compound; space group; method; result
monoclinic Cs2HgGeS4; No. 5; r2SCAN+rVV10; "electron density-of-states effective mass 0.56 m0; Nc at room temperature 1e+19 cm⁻³; E_CB2 − E_CB1 1.17 eV; hole effective mass mh* 4.0 m0; effective hole mass for density of states calculations 5.9 m0; effective density of states at the valence band edge at room temperature 3.6e+20 cm⁻³"
rhombohedral CsTlAg2F6; No. 146; r2SCAN; "electron density-of-states effective mass 0.56 m0; Nc at room temperature 1.1e+19 cm⁻³; E_CB2 − E_CB1 3.60 eV; hole effective mass mh* 7.1 m0; effective hole mass for density of states calculations 20 m0; effective density of states at the valence band edge at room temperature 2.2e+21 cm⁻³"
cubic Cs2LiCmAt6; No. 225; r2SCAN+rVV10; "electron density-of-states effective mass 19 m0; Nc at room temperature 2.1e+21 cm⁻³; energy difference from the first conduction band to the next with the same spin 0.08 eV; hole effective mass mh* 1.1 m0; effective hole mass for density of states calculations 4.1 m0; effective density of states at the valence band edge at room temperature 2.1e+20 cm⁻³"
rhombohedral NaSr3CoO6; No. 167; r2SCAN+U; "electron density-of-states effective mass 6.9 m0; Nc at room temperature 4.5e+20 cm⁻³; energy difference from the first conduction band to the next with the same spin 0.00 eV; hole effective mass mh* 3.6 m0; effective hole mass for density of states calculations 7.0 m0; effective density of states at the valence band edge at room temperature 4.7e+20 cm⁻³"